Computed values

With ωB97M-V/SMD//B3LYP-D4 with no outer waters, we obtain for [Au(OH)2(H2O)2]+ in aqueous media (singlet with a square-planar ligand arrangement) a lowest Wiberg bond order from Au to hydroxide of 0.59, a highest Wiberg bond order from Au to hydroxide of 0.60 and a Wiberg bond order from Au to water of 0.27.